First-principles data

* hydroxylated (-111) surface of monoclinic HfO2 with 2.3 terminal and 2.3 bridging OH groups per nm², surface Hf atom (bonded to 6 O, and to F of the adsorbate; 1.5 Å below the adsorbate-free surface's top heavy atom; one of 2 alike) beside reacted XeF2 (split into Xe (on Hf) and 2 × F (on Hf)), coverage 0.76 × 10¹⁴ cm⁻²: r2SCAN ΔSCF on r2SCAN+rVV10 geometries (remark: its lab check passed, but had no case like this; its calibration, in a metal, may not carry over; other products may be lower; less sure for a transition metal in a compound) Hf 4f7/2 BE (vs. E_vac of the adsorbate-free surface, one-point calibration to experiment) 21.35 eV